Calculated properties

compound, symmetry, method, cell parameter a [angstrom], unit cell dimension b [angstrom], length of lattice vector c [angstrom]
AlGaNP, Pmm2, DFT (PBE), 3.510, 3.573, 4.947